{"compound": "HfTa₂Nb₂C₅", "space_group": "P1̄", "system": "C2/m order", "method": "AM05", "remark": "doubtful: it includes the strain energy of another functional's geometry", "ΔE relative to the Cm configuration [meV atom⁻¹]": 0.089}
{"compound": "SnGeSb₂Te₅", "space_group": "P1", "system": "P1 order with 56% unlike pairs", "method": "PBE0", "remark": "doubtful: it includes the strain energy of another functional's geometry", "ΔE relative to the Cm configuration [meV atom⁻¹]": -1.548}
{"compound": "TaNb3P4", "space_group": "P1", "system": "P1 order with 44% unlike pairs", "method": "PBE", "ΔE relative to the Cm configuration [meV atom⁻¹]": 0.002}
{"compound": "Zr₈C₃N₅", "space_group": "C2/m", "system": "C2/m order with 46% unlike pairs", "method": "PET-OMat-S (machine-learned potential)", "ΔE relative to the Cm configuration [meV atom⁻¹]": -5.005}
{"compound": "ordered CdS₀.₅Se₀.₅", "space_group": "Pmc2₁", "method": "Stillinger-Weber (force field)", "ΔE relative to the Cm configuration [meV atom⁻¹]": -2.083}
{"compound": "GeSiN₂O", "space_group": "P1", "system": "P1 order with 62% unlike pairs", "method": "PBE", "ΔE relative to the Cm configuration [meV atom⁻¹]": -4.964}
{"compound": "ordered ZnTe₀.₇₅S₀.₂₅", "space_group": "Cm", "system": "P1 order with 46% unlike pairs", "method": "PBE+D3(BJ)", "remark": "doubtful: it includes the strain energy of another functional's geometry", "ΔE relative to the Cm configuration [meV atom⁻¹]": -9.616}
{"compound": "Ge₂Sb₂Te₅", "space_group": "P1", "system": "P1 order with 56% unlike pairs", "method": "PBE", "ΔE relative to the Cm configuration [meV atom⁻¹]": -0.909}